trigonal Zr12O3N (P312) by MACE-MPA-0 (machine-learned potential) → volume 18.2 Å³/atom
rhombohedral SrB2PtO6 (R-3), substitutional Ge on the B site (Ge_B), 12.5% Ge-doped by DFT-PBEsol → calculated widest gap near the Fermi level 1.777 eV, calculated gap between filled and empty levels 0.000 eV
Sr4Fe3IrSi4 (P-4m2), neutral Si vacancy (next to 4 Fe), 24-atom cell by DFT (LDA) → density of states within about 0.4 eV of the Fermi level 0.872 states/eV per atom, spin polarisation near the Fermi level -14.78 %, net spin moment of the cell 4.35 μB, largest spin moment on one atom 1.266 μB
rhombohedral Y2C3N6 (R-3c), substitutional Ba on the Y site (Ba_Y), 1-in-8 replacement by DFT-r2SCAN → lattice constant a 6.529 Å, lattice constant c 30.04 Å, mean distance from the doped site to its 6 nearest neighbours 2.744 Å, change in volume per atom 3.427 %
orthorhombic In7MgAu4 (Amm2), intermediate defect pair by PET-MAD-S 1.6 (machine-learned potential) → interaction energy of the pair (negative for attraction) 0.045 eV
(11-20) rhombohedral Cu3AgNi surface (R3m), 7.8-Å-thick slab by DFT-PBEsol → density of states within about 0.2 eV of the Fermi level 0.591 states/eV per atom, spin polarisation near the Fermi level -29.24 %, largest spin moment on one atom 0.473 μB
Ta2WMoS8 (P3m1), neutral S-on-W antisite, 48-atom cell, from the pure elements by rev-vdW-DF2 (remark: doubtful: it includes the strain energy of another functional's geometry) → formation energy 6.06 eV
monoclinic calcium tungstate (C2/c), substitutional Nb on the W site (Nb_W), 1-in-4 replacement by DFT-PBEsol → substitution energy 0.84 eV
Co4Ni (C2/m), (100) surface, 3.5 Å film by MS-PBEl (remark: doubtful: it includes the strain energy of another functional's geometry) → surface energy 2.55 J/m2
triclinic Sn2Pb5Se7 (P-1), substitutional Bi on the Sn site (Bi_Sn), 1-in-4 replacement by DFT-PBEsol → substitution energy 0.53 eV
tetragonal PdRu3Sc4 (P4/mmm), neutral missing Ru atom (v_Ru) (site 2 of 3), 32-atom cell, μ_i = μ_i(pure element) by DFT (LDA) (remark: doubtful: it includes the strain energy of another functional's geometry) → formation energy 1.06 eV
AgLaO2 (R-3m) by DFT-HSE06 → elastic constant C44 10.16 GPa, Poisson's ratio (Hill average) 0.376
(100) tetragonal CoRuCaSi2 surface (I-4m2), 10.0-Å-thick slab by PET-OMat-S (machine-learned potential) → surface energy 1.83 J/m2
hexagonal Ni5Ge3 (P63/mcm) by DFT (LDA) → density of states within about 0.4 eV of the Fermi level 0.427 states/eV per atom
Ga3B5N4As4 (Cm), neutral As-on-Ga antisite (next to 2 N), 32-atom cell by HSE12s → density of states within about 0.4 eV of the Fermi level 0.070 states/eV per atom
orthorhombic Pt17SnW9 (Imm2) by rMS-RPBEl → density of states within about 0.4 eV of the Fermi level 0.540 states/eV per atom